Formula & Case & Theory & Remark & Harmonic vibrational frequency (intensity-weighted average) [cm^-1] & Harmonic wavenumber after deuteration (H → D) [cm^-1] \\
\hline
α-cristobalite SiO2(101) with 4.9 single silanols per nm² & band of the rock of CH3 bonded to N (mixed with the antisymmetric N-C stretch of CH3 bonded to N; torsion of OH bonded to Si; the 2nd highest in wavenumber of 3 such; 9 modes per cell) at the reacting site after the step Hf-O-H* + Hf(NMe2)4 → Hf-O-Hf(NMe2)3* + HNMe2 (earlier: HfCl4 binds at O-H and loses Cl as HCl, then H2O replaces the grafted group's Cl with OH, releasing HCl (three times)), 1.6 nm² cell & r2SCAN+rVV10 & such values missed their lab check in r2SCAN+rVV10; the product may have lower forms & 1136 & 936 \\